Cu4InGaAl2S8 (Amm2), +1% uniaxial strain along [100]
functional: mBEEF
calculated band-gap energy: 1.13 eV